Simulation summary

Formula, Symmetry, Method, D_calc [g cm⁻³], Energy above the convex hull of competing phases [meV atom⁻¹], E_coh per atom [eV/atom]
KBiFe₂O₅, No. 123, r2SCAN+rVV10, 6.37, 2, 4.73